{"formula": "ordered BaCd0.5Zn0.5OTe", "sg": "P3m1", "xc": "r2SCAN+rVV10", "O 2p PDOS per atom integrated over occupied states": 5.4, "occupied O 2p band center relative to the valence band maximum [eV]": -1.87, "Te 5s PDOS per atom integrated over occupied states": 1.9, "occupied Te 5s band center relative to the valence band maximum [eV]": -10.60, "Te 5p PDOS per atom integrated over occupied states": 5.2, "occupied Te 5p band center relative to the valence band maximum [eV]": -1.91}
{"formula": "ordered K1.5Li0.5ZnH4", "sg": "P-3m1", "xc": "r2SCAN+SOC", "spin splitting ΔE_VB [meV]": 0.00, "valence-band spin-splitting strength α_v [eV Å]": 0.00, "SOC-induced conduction-band spin splitting [meV]": 0.00, "conduction-band spin-splitting coefficient α [eV Å]": 0.00}
{"formula": "Sc6Bi2As", "sg": "P-62m", "xc": "r²SCAN", "net magnetic moment μ [μ_B/atom]": 0.00}
{"formula": "Zr6ZnC4", "sg": "Cmcm", "xc": "r²SCAN", "stiffness coefficient c11 [GPa]": 335, "stiffness coefficient c12 [GPa]": 108, "stiffness coefficient c13 [GPa]": 90.0, "stiffness coefficient c22 [GPa]": 321, "stiffness coefficient c23 [GPa]": 101, "stiffness coefficient c33 [GPa]": 296}